Calculated properties

1. amorphous Si3N4 with surface densities of 4.3 NH2 and 4.3 NH per nm², reaction [C5H7O2]* + Mo(C6H6)2 → [C5H7O2]Mo(C6H6)* + C6H6 at a full inhibitor layer of acetylacetone (enol) (bound by Hacac + NH2* → C5H7O2* + NH3; 3.4 per nm²), less one molecule per cell,, 1.16 nm² surface unit cell: optB88-vdW//r²SCAN+rVV10 (remark: not checked against measurements; a structure isn't fully relaxed; its edge-sharing tetrahedra may be unusually reactive; one patch of a glass that a learned potential made; the slab has a lower form) overall reaction energy, separated reactants to separated products 0.13 eV
2. reaction Mo(acac)* + H* → Mo* + Hacac* on Mo(321), Hacac: acetylacetone (enol), acac: acetylacetonate: r²SCAN+rVV10//rev-vdW-DF2 (remark: this method puts whole depositions too far uphill) reaction energy with each species adsorbed separately 1.42 eV
3. reaction cyclo[CH2CH2CH2CH2CH]* → cyclo[CH2CH2CH2CHCH]* + H* on Al-terminated γ-TiAl(110): optB88-vdW//rev-vdW-DF2 (remark: not checked against measurements) reaction energy with each species adsorbed separately -0.11 eV
4. bare TiN(100) surface, reaction Ru(tmm)(CO)3 → Ru(tmm)(CO)2* + CO* (Ru(tmm)(CO)3 = tricarbonyl(trimethylenemethane)ruthenium) at a full inhibitor layer of benzenethiol (bound by PhSH → C6H5S* + ½ H2; 2.8 per nm²), 1.78 nm² surface unit cell: optB88-vdW//r²SCAN+rVV10 (remark: not checked against measurements; other bonds change too) final-state energy with products adsorbed, relative to reactants at infinite separation -0.01 eV
5. splitting of chemisorbed CH3CHCHC into adsorbed CH2CHCHC and a hydrogen adatom on Al-terminated RuAl(100): optB88-vdW//rev-vdW-DF2 (remark: not checked against measurements) reaction energy with each species adsorbed separately 0.24 eV
6. reaction C6H6* → cyclo[CCHCHCHCHCH]* + H* on Si-terminated hexagonal MoSi2(10-11): optB88-vdW//rev-vdW-DF2 (remark: not checked against measurements) reaction energy with each species adsorbed separately -0.19 eV
7. Ir(111) with 1.0 F/nm² on the terrace, etch step *Ir + *F → IrF(g) (the Ir is an adatom, and takes F from the terrace), surface unit cell of 1.02 nm²: RPBE//r²SCAN+rVV10 (remark: not checked against measurements; another form of the site takes a further ligand with no barrier; its electronic state is in doubt; the open-shell product is less sure) reaction energy including product desorption 3.72 eV
8. splitting of chemisorbed Ti(C2H5)(CH3)Cl2 into adsorbed Ti(C2H4)(CH3)Cl2 and a hydrogen adatom on Al-terminated Al3Ti(110): r²SCAN+rVV10//rev-vdW-DF2 (remark: this method puts whole depositions too far uphill) reaction energy with each species adsorbed separately 0.35 eV
9. reaction Mo(N(CH3)2)N* + H* → MoN* + HN(CH3)2* on Mo/N-terminated β-Mo2N(001): r²SCAN+rVV10//rev-vdW-DF2 (remark: this method puts whole depositions too far uphill) reaction energy with each species adsorbed separately 0.92 eV
10. the reaction cyclo[CCH(O)CH2CH2CCHCHCH]* + O* → cyclo[C(O)CCHCHCHCCH2CH2]* + OH* on Rh(211): rev-vdW-DF2 (remark: not checked against measurements) reaction energy with each species adsorbed separately -0.35 eV
11. reaction Ru(cyclo[C(CH2CH2)CHCHCHCH])(dmpd)* → Ru(dmpd)* + cyclo[C(CH2CH2)CHCHCHCH]* on Ru(10-11), dmpd: 2,4-dimethylpentadienyl: optB88-vdW//rev-vdW-DF2 (remark: this method puts whole depositions too far uphill) reaction energy with each species adsorbed separately -0.22 eV
12. amorphous SiO2 film surface with an areal OH density of 4.1/nm², reaction O-H* + MoCp2H2 → O-MoH(C5H5)2* + H2 (MoCp2H2 = bis(cyclopentadienyl)dihydridomolybdenum), 1.45 nm² surface unit cell: r²SCAN+rVV10 (remark: not checked against measurements; one patch of a glass that a learned potential made; the reference surface relaxed to a lower form; the slab has a lower form; the surface rearranged as it relaxed) final-state energy with products adsorbed, relative to reactants at infinite separation -0.94 eV, overall reaction energy, separated reactants to separated products -0.87 eV, desorption energy of the gaseous by-product 0.06 eV